Q: What does PBEsol give for MgBeO2 [P3m1]?
A: The ΔHf is -2.59 eV atom⁻¹.

Task: estimate the PET-OMAD-S (machine-learned potential) result for IrSi2 [Fm-3m].
Answer: volume 15.2 Å³ per atom